DFT results

formula; system; method; shortest bond from adsorbate C to surface Ru [Å]; shortest bond from adsorbate H to surface Ru [Å]; largest change in C-H bond length on adsorption [Å]; largest change in Ru-C bond length on adsorption [Å]; largest change in C-C bond length on adsorption [Å]
(benzene)(1,3-cyclohexadiene)ruthenium adsorbed on Ru(0001), with a quarter layer of O in hcp hollows (2×2); molecular adsorbate, areal density 0.99 nm⁻²; r2SCAN+rVV10; 2.40; 1.91; 0.061; 0.049; 0.018